Computed values

Formula; Space group; Method; Remark; Result
monoclinic In3Ag7; C2/m, #12; r²SCAN; doubtful; electronic DOS in a window of about ±0.2 eV centered on the Fermi energy 0.250 states/eV per atom
monoclinic B5P3As2; C2, #5; PET-MAD-S 1.6 (machine-learned potential); -; "G_H 141.8 GPa; VRH-averaged elastic modulus E 325.8 GPa; ν (Hill average) 0.149; empirical Vickers hardness estimate 21.41 GPa; longitudinal wave velocity of the polycrystalline aggregate 9.307 km s⁻¹; S-wave velocity of the polycrystalline material 5.979 km s⁻¹"